Computed values

lithium bismuth hydride LiBiH6 (No. 148); PET-MAD-S 1.6 (machine-learned potential); K0 6 GPa